## Cr2Mo [Cmcm]
r2SCAN results
enthalpy of formation: 0.15 eV atom⁻¹

## La2MgPt3Si4 [P-4m2]
r2SCAN results
enthalpy of formation: -1.07 eV atom⁻¹

## Ca6LaTe8 [Fm-3m]
r2SCAN+rVV10 results
enthalpy of formation: -1.77 eV atom⁻¹

## Cl14KZr [P1]
r2SCAN+rVV10 results
enthalpy of formation: -1.02 eV atom⁻¹

## Ba8Cu3In4N5 [Immm]
r2SCAN+rVV10 results
enthalpy of formation: -0.60 eV atom⁻¹

## BaSi2Sr [Pmc21]
r2SCAN results
enthalpy of formation: -0.51 eV atom⁻¹

## AgO4W [P2/c]
r2SCAN results
enthalpy of formation: -1.56 eV atom⁻¹

## SrCaNF [R3m]
r2SCAN results
enthalpy of formation: -2.10 eV atom⁻¹

## AuCa4Zn2 [I4/mmm]
r2SCAN results
enthalpy of formation: -0.33 eV atom⁻¹

## AgGaPdSc [F-43m]
r2SCAN results
enthalpy of formation: -0.57 eV atom⁻¹

## Sc2GeN [P63/mmc]
r2SCAN results
enthalpy of formation: -1.44 eV atom⁻¹

## Cs4Na2BiAs [P-6m2]
r2SCAN+rVV10 results
enthalpy of formation: -0.50 eV atom⁻¹